Simulation summary

| Formula | Symmetry | Case | Theory | Remark | Result | expt. |
|---|---|---|---|---|---|---|
| VBO4 | P-43n | - | r2SCAN+U | - | net magnetic moment 0.00 μB per atom | - |
| BeZn2Si3As6 | I-42d | - | r2SCAN meta-GGA | - | net magnetic moment 0.00 μB per atom | - |
| RbCu2VSe2S2 | Ama2 | - | r2SCAN meta-GGA | - | net magnetic moment 0.00 μB per atom | - |
| (0001)-oriented Si4C4F surface | P-3m1 | - | r2SCAN+rVV10 | - | semilocal electron affinity 6.23 eV; semilocal ionisation energy 7.28 eV | - |
| RbY2InSe4 | R-3m | - | r2SCAN meta-GGA | - | electronic permittivity by r2SCAN 6.34 | - |
| GdMgSn | I4/mmm | (001) surface | r2SCAN meta-GGA | - | work function 3.09 eV | - |
| InTaN2 | Pbca | - | HSE06 hybrid DFT | - | calculated band gap 1.27 eV | - |
| Ce2SbO2 | P-3m1 | - | r2SCAN meta-GGA | - | shear modulus 42 GPa; Young's modulus 106 GPa | - |
| Ag31Cu15Hg2(PO4)16 | P1 | - | r2SCAN meta-GGA | - | formation energy -1.24 eV per atom | - |
| CaCdFeGaO5 | P212121 | - | r2SCAN+U | - | formation energy -2.12 eV per atom | - |
| NaYOs3Si3 | P4/nmm | - | r2SCAN meta-GGA | - | bulk modulus 109 GPa | - |
| K2Ni2O3 | I213 | ion: O, by: vacancy, directions: 3 | a learned potential (on structures that it relaxed and DFT didn't) | - | migration barrier for O by vacancies in all three directions, by a learned potential 0.49 eV | - |
| ordered Ge0.25Si0.75C | I-42m | - | r2SCAN meta-GGA | - | volume 10.7 Å³ per atom | - |
| (NO2)SbF6 | Cmmm | Si-for-N substitution | r2SCAN+rVV10, against HSE06's band edges | - | defect's acceptor level, above the valence-band top 4.75 eV; defect's classical barrier to capture 2.39 eV; peak energy of the acceptor's emission 3.48 eV | - |
| (10-17)-oriented Sc3Mo8N16 surface | R-3m | - | r2SCAN meta-GGA | - | surface energy 2.20 J/m² | - |
| LiAgCu2I4 | I-42m | - | r2SCAN meta-GGA | - | calculated band gap 2.05 eV | - |
| ordered InAs0.75P0.25 | Pmm2 | - | r2SCAN+rVV10 | - | volume 27.4 Å³ per atom | - |
| MoAs2Te2 | P3m1 | interstitial H | r2SCAN+rVV10, against HSE06's band edges | - | defect's donor level, below the conduction-band bottom 0.25 eV; defect's acceptor level, above the valence-band top 0.73 eV; defect's deepest level, from the nearer band edge 0.25 eV; formation energy of interstitial H⁺ at the valence-band top 0.82 eV | - |
| MgV2O6 | C2/m | - | DD-r2SCANH | - | excess of the least direct gap over the band gap by DD-r2SCANH 0.14 eV | - |
| Hf2TaWC4 | P63/mmc | - | r2SCAN meta-GGA | - | formation energy -0.76 eV per atom | - |
| TeSe3 | P3121 | - | r2SCAN+rVV10 | - | calculated band gap 0.83 eV | - |
| GaCrS3 | P31c | - | r2SCAN+rVV10 | the magnetic order is undecided | net magnetic moment 0.60 μB per atom | - |
| ε-Ag3Sn | Pmmn | - | r2SCAN meta-GGA | - | density 9.76 g/cm³; energy above competing phases 19 meV/atom; cohesive energy 2.95 eV/atom; states at Fermi level 0.26 per eV per atom | density = 9.93 g/cm³ (Cu3Ti type (oP8)) |
| (010)-oriented perovskite NdScO3 surface | - | - | the study of adsorption in HSE06 (starting from r2SCAN's structures) | - | adsorption energy of OH by HSE06 1.00 eV | - |
| Nd3GdAl4O12 | Pm | (121) surface | r2SCAN meta-GGA | 4f levels left out | semilocal electron affinity 2.66 eV; semilocal ionisation energy 7.08 eV | - |
| Ti25Mo5N29 | P4/m | - | GGA-PBEsol | - | shear modulus 183 GPa; Young's modulus 458 GPa | - |
| Li2Ni3O2F4 | C2/m | - | r2SCAN+U | - | bulk modulus 92 GPa | - |
| RbBaZrNbO6 | F-43m | - | HSE06 hybrid DFT | - | calculated least direct gap 3.69 eV | - |
| Zn2GaVN4 | Pbca | C-for-N substitution | r2SCAN, against HSE06's band edges | - | dopant acceptor level above the valence-band top 0.84 eV; defect's deepest level, from the nearer band edge 0.84 eV | - |
| Ti10Nb2Mo4N15 | I4/mmm | - | r2SCAN meta-GGA | - | shear modulus 181 GPa; Young's modulus 456 GPa | - |
| ordered MgCoSn0.5Ge0.5 | P4/nmm | - | r2SCAN meta-GGA | - | volume 17.0 Å³ per atom | - |
| Ba5SrMg2Si4O16 | C2/m | (001) surface | r2SCAN meta-GGA | - | surface energy 0.87 J/m² | - |